Computed values

Task: estimate the r2SCAN result for the (211) facet of BeSiAs$_{2}$ (P$\bar{4}$m2, no. 115).
Answer: γ$_{surf}$ 1.11 J/m^2

Task: estimate the r2SCAN result for the (301) surface of Si12C13P (I-4).
Answer: γ$_{surf}$ 3.17 J/m^2